Calculated properties

| compound | space group | system | functional | remark | result |
|---|---|---|---|---|---|
| La$_2$HfRh$_4$Ge$_3$ | P-4m2, no. 115 | ε$_{biax}$ = +1% in the (100) plane | MACE-MPA-0 (machine-learned potential) | - | strain-induced change in total energy 1.824 meV/atom; mean in-plane normal stress in the tension-positive convention 1.463 GPa |
| Ti$_3$Ag$_3$Au | Cmmm, no. 65 | -2.4% (010) biaxial strain, out-of-plane dimension fixed | PET-OMat-S (machine-learned potential) | - | strain-induced change in total energy 17.28 meV/atom; mean in-plane normal stress in the tension-positive convention -7.091 GPa |
| RhCo$_6$Pt | P4/mmm, no. 123 | ε$_{biax}$ = -1.5% in the (100) plane | DFT (PBEsol) | doubtful | strain-induced change in total energy 4.799 meV/atom |
| Hf$_2$Sn$_3$S$_2$Se$_8$ | P3m1, no. 156 | ε$_{biax}$ = +4.5% in the (0001) plane | r2SCAN+D3(BJ) | - | strain-induced change in total energy 41.08 meV/atom; mean in-plane normal stress in the tension-positive convention 5.447 GPa |